Task: estimate the r2SCAN+rVV10 result for Ti2V2Ru (space group R-3m).
Answer: volume 14.3 Å³/atom

Task: estimate the r2SCAN result for ZrVGa (space group No. 129).
Answer: volume 17.2 Å³/atom

Q: What does r2SCAN give for Cu2SnSiO6 (space group No. 25) (remark: not the ground state; doubtful: it relaxed to a cell whose proportions differ from the given one's by over 8%)?
A: The volume is 12.1 Å³/atom.

Task: estimate the HISS result for LaRhSi3 (space group No. 42).
Answer: volume 17.6 Å³/atom

Task: estimate the MACE-MPA-0 (machine-learned potential) result for Zn2TeSe (space group No. 8) (remark: doubtful: this method may have relaxed the cell to another structure than the given one).
Answer: volume 31.0 Å³/atom

Q: What does LDA give for In2Al2N3Sb (space group No. 8)?
A: The volume is 16.6 Å³/atom.

Task: estimate the HISS result for ScZrN2 (space group P4/mmm) (-1% uniaxial strain along [110]).
Answer: volume 11.4 Å³/atom

Task: estimate the r2SCAN result for Pt7Al (space group No. 225).
Answer: volume 15.0 Å³/atom